BEEF-vdW predicts that intermetallic Lu₃ScNi₂Ga₂ [#107] (remark: doubtful: it includes the strain energy of another functional's geometry) has an energy of mixing from Sc2NiGa and Lu2NiGa in the P4/mmm structure of 6.827 meV/atom.